Simulation summary

Task: estimate the r²SCAN result for CaRh6SiP3 (space group P-6m2).
Answer: Bader volume averaged over Ca sites 11.7 Å3, Bader volume averaged over Rh sites 15.3 Å3, Bader volume averaged over Si sites 9.2 Å3 and Bader volume averaged over P sites 14.3 Å3

Q: What does r²SCAN give for Al8NiY2 (space group P4/mmm, No. 123)?
A: The plasma frequency is 4.82 eV, the Fermi velocity vF (rms) is 7.65 ×10⁵ m/s, the ρ·λ is 17.1 ×10⁻¹⁶ Ω m², the minimum unscreened plasma frequency is 3.05 eV, the maximum Drude plasma frequency is 5.50 eV and the resistivity–mean free path product along the best axis is 13.6 ×10⁻¹⁶ Ω m².